gaseous BiPhCl2 | PBE0-D3(BJ) | central-atom-to-ligand Bi-C distance: 2.223 Å | central-atom-to-ligand Bi-Cl distance: 2.444 Å | partial charge on the central Bi from IAO population analysis: 1.02 e | central-atom Bi charge from Bader charge analysis: 1.38 e